Calculated properties

vacancy-ordered double perovskite Cs2HfI6 (biaxial ε∥ = +3%, (110) plane) was studied in r²SCAN, where its strain energy equals 4.807 meV/atom and its average in-plane normal stress (+ tensile, − compressive) equals 0.520 GPa.
Within GGA-PBEsol, Al2NP [R3m] (biaxial ε∥ = +1.5%, (0001) plane) is found to have a strain energy of 3.864 meV/atom and an average in-plane normal stress (+ tensile, − compressive) of 2.903 GPa.